Simulation summary

Q: What does LAK on r2SCAN geometries give for a Zn atom (bonded to 5 O; to 4 O without the defect; 3.03 Å from the defect) at interstitial H (charge -1; as H on metal; nearest metals Ga at 1.8 Å, In at 1.9 Å, Ga at 2.7 Å, Zn at 3.0 Å and In at 3.1 Å) in amorphous InGaZnO4 (remark: such values missed their lab check; a learned potential made the glass; usually not the lowest form at this charge)?
A: The QCC C_Q for Zn-67 is -30.2 MHz.

Task: estimate the transition-state theory on HSE06-D3(BJ)//r2SCAN+rVV10 result for the etch step (*O)SiF3 + CF2(g) → SiF3-CF2-*O (CF2 inserting into the Si-O back bond; once the site has reacted with 1 HF) on SiO2 (amorphous, F coverage 4.1 nm⁻²) (at a site with one Si that starts bonded to F at 1.56, F at 1.57, F at 1.57 and O at 1.61 Å, whose 1.61 Å bond breaks, 1.45 nm² cell) (remark: r2SCAN+rVV10 missed its lab check on barriers; one patch of a glass that a learned potential made; one site of one small amorphous model; the surface is metastable, as it has a lower form).
Answer: log10(r/s⁻¹) for barrier crossing per vacant site from the gas at 1 Torr and 25 °C -8.7, log10(r/s⁻¹) for barrier crossing per vacant site from the gas at 1 Torr and 250 °C -4.9, log10(r/s⁻¹) for barrier crossing per vacant site from the gas at 1 Torr and 600 °C -2.8, log10 of the rate constant in s⁻¹ for reaction from the adsorbed state at 25 °C -1.1 and log10 of the rate constant in s⁻¹ for reaction from the adsorbed state at 250 °C 3.5